Computed values

compound & space group & system & method & partial charge on zinc from Bader analysis [e] & magnetic moment on the Zn atom [μB] & relaxation volume ΔV_rel [Å3] & nearest Zn–Ti separation [Å] \\
\hline
Ti2AlC & P63/mmc & Zn on C's site & r²SCAN & -1.22 & 0 & 15.1 & 2.36 \\